Simulation summary

Within HSE06, Cr<sub>2</sub>La<sub>2</sub>O<sub>3</sub>Te<sub>2</sub> (space group No. 139) (remark: not the ground state) is found to have an E<sub>f</sub> of -2.25 eV per atom.

Pd<sub>5</sub>Si (space group No. 155) was studied in RPA@r²SCAN, where its E<sub>f</sub> equals -0.27 eV per atom.

Within BEEF-vdW, ordered Hf<sub>1.5</sub>Zr<sub>0.5</sub>CN (space group No. 99) is found to have an E<sub>f</sub> of -1.39 eV per atom.

Within AM05, AuTiZn (space group No. 99) (remark: doubtful: it includes the strain energy of another functional's geometry) is found to have an E<sub>f</sub> of -0.28 eV per atom.

Within r²SCAN+rVV10, Pb<sub>7</sub>Pd<sub>5</sub> (space group No. 107) is found to have an E<sub>f</sub> of -0.24 eV per atom.

Co<sub>2</sub>FeGe<sub>8</sub>Ni (space group No. 71) was studied in LDA (remark: doubtful: it includes the strain energy of another functional's geometry), where its E<sub>f</sub> equals -0.04 eV per atom.

Hf<sub>2</sub>SbTi (space group No. 123) was studied in r²SCAN, where its E<sub>f</sub> equals -0.35 eV per atom.

Within r²SCAN, CHf<sub>2</sub> (space group No. 164) is found to have an E<sub>f</sub> of -0.76 eV per atom.

AgAs<sub>4</sub>BaLi<sub>3</sub>Sr<sub>3</sub> (space group No. 8) was studied in GGA-PBEsol, where its E<sub>f</sub> equals -0.97 eV per atom.

Within BEEF-vdW, CdPb<sub>3</sub>Te<sub>4</sub> (space group No. 65) is found to have an E<sub>f</sub> of -0.38 eV per atom.

Within r²SCAN, GePbSeTe (space group No. 160) is found to have an E<sub>f</sub> of -0.32 eV per atom.

Within HSE06, AlRh<sub>2</sub>Ta (space group No. 123) is found to have an E<sub>f</sub> of -1.02 eV per atom.

Ga<sub>2</sub>MgZr (space group No. 123) was studied in LAK, where its E<sub>f</sub> equals -0.47 eV per atom.

Within vdW-DF2, HSeTl (space group No. 107) is found to have an E<sub>f</sub> of -0.26 eV per atom.

AlV (space group No. 11) was studied in r²SCAN+rVV10+SOC, where its E<sub>f</sub> equals -0.28 eV per atom.

ordered MgBiS<sub>2</sub>Br<sub>0.5</sub>Cl<sub>0.5</sub> (space group No. 8) was studied in MACE-MPA-0 (machine-learned potential), where its E<sub>f</sub> equals -1.03 eV per atom.

Lu2TaNbSe8 (space group P2) was studied in revTPSS (remark: doubtful: it includes the strain energy of another functional's geometry), where its E<sub>f</sub> equals -1.10 eV per atom.

Na<sub>2</sub>Sb<sub>2</sub>Th (space group No. 164) was studied in GGA-PBEsol, where its E<sub>f</sub> equals -0.59 eV per atom.

Au<sub>2</sub>BaSnTe<sub>4</sub> (space group No. 23) was studied in LDA (remark: doubtful: it includes the strain energy of another functional's geometry), where its E<sub>f</sub> equals -0.42 eV per atom.

Within r²SCAN+rVV10, AgMoNi<sub>2</sub> (space group No. 119) is found to have an E<sub>f</sub> of 0.40 eV per atom.

Within SG4, AuIn<sub>4</sub>PtSc<sub>6</sub> (space group No. 139) is found to have an E<sub>f</sub> of -0.66 eV per atom.

MoTlOCl4 (space group C2) was studied in optPBE-vdW, where its E<sub>f</sub> equals -1.41 eV per atom.

L21 AlPd<sub>2</sub>Zr was studied in RPA@r²SCAN, where its E<sub>f</sub> equals -0.84 eV per atom.

MoSi<sub>2</sub>Zr (space group No. 11) was studied in LDA (remark: doubtful: it includes the strain energy of another functional's geometry), where its E<sub>f</sub> equals -0.60 eV per atom.